DFT results

r²SCAN predicts that Ge2 La2 Ni1 (space group C2/m, no. 12) has a states at the Fermi level per eV per atom of its element (La 5d) of 0.52, a states at the Fermi level per eV per atom of its element (La 4f) of 0.044, a states at the Fermi level per eV per atom of its element (Ni 3d) of 0.30, a states at the Fermi level per eV per atom of its element (Ge 4s) of 0.009 and a states at the Fermi level per eV per atom of its element (Ge 4p) of 0.13.
r²SCAN predicts that Ag1 Pt2 S3 (space group P-3m1, no. 164) has a calculated least direct gap of 0.65 eV and a calculated band gap with spin-orbit coupling of 0.43 eV.
r2SCAN+rVV10 shifted to the HSE06 gap predicts that C12H18Br2 (space group P21/c, no. 14) has an onset of direct absorption at 1 per μm of 5.71 eV, a calculated onset above band gap of 0.04 eV, an onset of direct absorption at 10 per μm of 6.14 eV, a direct absorption at 589 nm of 0.00 per μm and an efficiency of an ideal solar cell 0.5 μm thick by direct absorption of 0.0 %.
r²SCAN predicts that Hf2NiPd3Al2 (space group P3m1) has a mean interband ε2 from 800 to 2500 nm of 22.
r²SCAN predicts that In1 Mg1 Sn1 (space group P2/m, no. 10) has an electrons per atom (filled shells, In 5s) of 1.3, a band centre from the Fermi level (filled shells, In 5s) of -5.29 eV, an electrons per atom (filled shells, In 5p) of 2.3, a band centre from the Fermi level (filled shells, In 5p) of -3.35 eV, an electrons per atom (filled shells, Sn 5s) of 1.7 and a band centre from the Fermi level (filled shells, Sn 5s) of -6.91 eV.
r²SCAN gives Sc2AuAl (space group P4/mmm) a reflectance (450 nm) of 42 %, a reflectance (550 nm) of 47 %, a reflectance (633 nm) of 47 % and a reflectance (650 nm) of 47 %.
r²SCAN predicts that Fe6 Ge5 (space group C2/m, no. 12) has a mean Bader charge (Fe) of 0.18 e and a mean Bader charge (Ge) of -0.22 e.
r²SCAN predicts that B1 Bi1 O4 Sr1 (space group P21/c, no. 14) has a nearest neighbours (B–O) of 1.37 Å, a nearest neighbours (Bi–O) of 2.17 Å and a nearest neighbours (Sr–O) of 2.49 Å.